Simulation summary

With r2SCAN, we obtain for the (001) surface of Cu4ZrS4 (I-42m) (21.4 Å film) a surface energy σ of 0.23 J/m². With PBEsol, we obtain for the (001) surface of MgHfSb (P4/nmm) (22.0 Å film) a surface energy σ of 0.64 J/m². Calculations on the (110) surface of TaFeRhZn (F-43m) (4.2 Å film) with r2SCAN yield a surface energy σ of 2.10 J/m². With r2SCAN, we obtain for the (100) surface of VHfTaC3 (I4mm) (7.8 Å film) a surface energy σ of 3.21 J/m². With PBEsol, we obtain for the (10-10) surface of TaIrRh (P63/mmc) (11.4 Å film) a surface energy σ of 2.65 J/m². Calculations on the (0 0 1) facet of Fe-Pt-Ni compound FePt2Ni6 (C2/m) (film thickness 7.2 Å) with PBEsol yield a surface energy σ of 2.59 J/m². Calculations on the (1 0 1) facet of Mg-Sc-Ni compound MgSc5Ni4 (P4/mmm) (film thickness 12.4 Å) with LDA (remark: doubtful: it includes the strain energy of another functional's geometry) yield a surface energy σ of 2.00 J/m². With PET-OMAD-S (machine-learned potential), we obtain for the (0 1 0) facet of Ti-Ta-In compound Ti6TaIn5 (Cmmm) (film thickness 19.7 Å) a surface energy σ of 1.24 J/m². Calculations on the (1 1 0) facet of Co-Zn-Al compound Co2ZnAl3 (P4/mmm) (film thickness 8.1 Å) with r2SCAN yield a surface energy σ of 1.61 J/m². Calculations on the (11-20) facet of K2AgAuTe2 (potassium silver gold telluride) (P-6m2) (film thickness 7.0 Å) with r2SCAN+D4+SOC (remark: doubtful: it includes the strain energy of another functional's geometry) yield a surface energy σ of 0.39 J/m². Calculations on the (1 0 0) facet of LaRuFeSi2 (lanthanum ruthenium iron silicide) (I-4m2) (film thickness 6.2 Å) with r2SCAN (remark: doubtful) yield a surface energy σ of 1.76 J/m². With PBEsol, we obtain for the (1 0 0) facet of Pd-Zn-In compound Pd2ZnIn2 (P4/mbm) (film thickness 6.9 Å) a surface energy σ of 1.44 J/m².